Formula; Space group; System; experimental value; Functional; Remark; Result
Ba7NiIn2; C2; no spin; -; r²SCAN; -; "density 4.09 g/cm3; crystal binding energy relative to isolated atoms 2.51 eV/atom; DOS(EF) 1.004 per eV per atom"
Ni3Se4O10Cl2; C2/m; -; -; r²SCAN+U; -; net magnetic moment μ 0.1 Bohr magnetons per atom
MoCdNaF6; P312, trigonal; -; -; r²SCAN; -; volume 14 Å^3/atom
La3Te2I5; P21/m, monoclinic; -; -; HSE06; -; calculated electronic band gap 1.8 eV
V2CP MAX phase; P63/mmc; -; density 5.38 g/cm³; PBE; -; "density 5.41 g/cm3; decomposition energy ΔEd (compound minus competing phases) -17 meV/atom; crystal binding energy relative to isolated atoms 6.24 eV/atom; DOS(EF) 0.47 per eV per atom"
AcNaF4; P3, trigonal; -; -; r²SCAN; -; "density 6.04 g/cm3; decomposition energy ΔEd (compound minus competing phases) 33 meV/atom; crystal binding energy relative to isolated atoms 5.36 eV/atom"
RhCu3Ac4O12; C2/m, monoclinic; -; -; r²SCAN; the magnetic order is undecided; net magnetic moment μ 0.1 Bohr magnetons per atom
LaTeI; Pmmn, orthorhombic; -; -; r²SCAN+D4; -; volume 44 Å^3/atom
MgTe; F-43m, cubic; -; MgTe (phase not stated): formation enthalpy -50 kcal/mol (298 K); HSEsol; -; formation energy -1.0 eV/atom
SrCs2Br4; Pbam, orthorhombic; -; -; r²SCAN+rVV10; -; formation energy -2.2 eV/atom
CdKCl3; C2/c, monoclinic; no spin; -; r²SCAN+U; -; volume 28 Å^3/atom
Zr2HfSi3O12; Fddd, orthorhombic; -; -; evGW0; -; calculated electronic band gap 7.8 eV
Ni4CuO5; I4/m, tetragonal; -; -; r²SCAN+U; -; calculated minimum direct energy gap 0.76 eV
BeLiN; Pnma, orthorhombic; -; -; r²SCAN+rVV10; -; calculated electronic band gap 2.1 eV
SnNa4O4; P-43m, cubic; -; -; r²SCAN; -; formation energy -1.5 eV/atom
AuLaBa2O6; C2/m, monoclinic; -; -; r²SCAN; -; formation energy -2.3 eV/atom